Within r2SCAN+rVV10, Na₃GdF₆ (space group P2₁/c, #14) (remark: the magnetic order is undecided) is found to have a magnetic moment per atom of 0.7 μ_B/atom.
LuCo3B2 (space group P6/mmm) was studied in r²SCAN, where its shear modulus G equals 145 GPa and its Young's modulus of elasticity equals 357 GPa.
CaP2N4 (space group P21) was studied in r²SCAN, where its volume equals 11 Å³/atom.
Within r²SCAN, W₂FeB₂ (space group Immm, #71) is found to have a K_0 of 319 GPa.
BeB2C2 (space group Cc) was studied in derived from r2SCAN and from AFQMC on cohesion (with the RPA's size correction), where its AFQMC cohesive energy density equals 0.793 eV/Å³.
Within PBEsol+U+V, MnPdF₄ (space group Pmn2₁, #31) (element: Pd) is found to have a mean Hubbard parameter U from linear-response calculations of 5.69 eV, an average intersite interaction V with the ligands from linear-response theory of 1.10 eV and a d-state share of the valence band edge calculated with PBEsol+U+V of 50 %.
Within r2SCAN+U, Li₅Mn₄O₁₀ (space group P1, #1) is found to have a density of 4.06 g/cm3 and an energy relative to the most stable decomposition products of 47 meV per atom.
Within r2SCAN+rVV10, RbMnH₃ (space group P6₃/mmc, #194) is found to have a ΔH_f of -0.2 eV atom⁻¹.
Ti₅Se₃S₃Cl₈ (space group P3, #143) was studied in r2SCAN+rVV10, where its density equals 2.90 g/cm3, its energy relative to the most stable decomposition products equals 27 meV per atom and its cohesive energy equals 4.40 eV atom⁻¹.
Within HSEsol, ordered KTe₀.₅S₁.₅ (space group Cc, #9) is found to have a ΔH_f of -0.8 eV atom⁻¹.
Rb₂Se₂ (space group P6̄2m, #189) was studied in r2SCAN+rVV10, where its magnetic moment per atom equals 0.0 μ_B/atom.
V₂O₅ (space group Pnma, #62) was studied in r2SCAN+rVV10, where its density equals 3.55 g/cm3, its energy relative to the most stable decomposition products equals 24 meV per atom and its cohesive energy equals 5.92 eV atom⁻¹. In the lab, V2O5 (Pmmn) shows a cohesive energy of 5.68 eV per atom (atomization enthalpy at 298 K, from measured heats, thermochemical cycle). In the lab, V2O5 (rhombic, Pmmn) shows a density of 3.357 g/cm³ (291 K).